Computed values

TaCrScO7 (P1); r2SCAN+rVV10; volume: 12.8 Å³ per atom